First-principles data

| Compound | Symmetry | System | Theory | Theoretical band gap [eV] |
|---|---|---|---|---|
| trigonal CSi3(11-20) slab | No. 156 | 5.1 Å thick film | PW91 | 0.00 |